DFT results

Q: What does r²SCAN give for the 193Ir Mössbauer spectrum of Ir<sub>2</sub>ZnSi [Fm-3m]?
A: The isomer shift at Ir nuclei with respect to a metallic Ir absorber is -1.09 mm/s and the QS(Ir) is 0.00 mm/s.